First-principles data

- MgMnCo2 in R-3m, rhombohedral: PET-OMat-S (machine-learned potential) K_0 126 GPa
- Sc4AgNi2Mg in R-3m, rhombohedral: PBEsol K_0 89 GPa